DFT results

Formula & Space group & Method & Result \\
\hline
Ge$_3$Cl$_5$F & Cm & r2SCAN+rVV10 & effective mass of holes in a direction inclined at 13° to [10$\bar{1}$] 4.0 m_0; m*$_h$,b 6.5 m_0; effective mass of holes in a direction inclined at 20° to [101] 6.8 m_0 \\
VWO4 & Pna21 & r2SCAN+U & hole effective mass along c 0.81 m_0; m*$_h$,b 2.3 m_0; m$_h$* (∥ a) 3.3 m_0 \\
Cu$_2$ZrTeSeS & C2/m & DFT-r2SCAN & m*$_h$,b 0.20 m_0; effective mass of holes in a direction inclined at 30° to [10$\bar{1}$] 1.2 m_0; effective mass of holes in a direction inclined at 22° to [101] 1.9 m_0 \\
LiScAs$_2$O$_7$ & C2 & DFT-r2SCAN & m*$_h$,b 2.3 m_0; hole effective mass at 13° from the normal to the ab plane 4.4 m_0; hole effective mass at 13° from the a axis 8.8 m_0 \\
NbV$_3$(PO$_4$)$_6$ & P1 & r2SCAN+U & effective mass of holes at 19° to the ac-plane normal 14 m_0; effective mass of holes in a direction inclined at 20° to [10$\bar{1}$] 22 m_0 \\
TlPdIO6 & P312 & DFT-r2SCAN & hole eff. mass (ab plane) 1.4 m_0; hole effective mass along c 0.40 m_0 \\
CuMg$_2$WO$_6$ & P2$_1$/c & DFT-r2SCAN & m*$_h$,b 6.1 m_0; hole effective mass at 5° from the a axis 9.5 m_0; hole effective mass at 5° from the normal to the ab plane 16 m_0 \\
BP3N6 & P21/c & DFT-r2SCAN & m*$_h$,b 1.7 m_0; m$_h$* (∥ a) 2.2 m_0; effective hole mass along the ab-plane normal 28 m_0 \\
PbCo$_3$(P$_2$O$_7$)$_2$ & P2$_1$/c & r2SCAN+U & m*$_h$,b 8.7 m_0; m$_h$* (4° from c) 36 m_0 \\
Pr$_3$IrO$_7$ & Cmcm & DFT-r2SCAN & hole effective mass along c 3.0 m_0; m$_h$* (∥ a) 6.9 m_0; m*$_h$,b 10 m_0 \\
K$_3$PmHo$_2$Se$_6$ & C2/m & r2SCAN+rVV10 & m$_h$* (∥ a) 0.51 m_0; m*$_h$,b 0.51 m_0; effective hole mass along the ab-plane normal 2.9 m_0 \\
NaInAs & C2/m & r2SCAN+rVV10 & m$_h$* (22° from c) 0.21 m_0; m*$_h$,b 1.5 m_0; effective mass of holes in a direction inclined at 6° to [101] 1.5 m_0 \\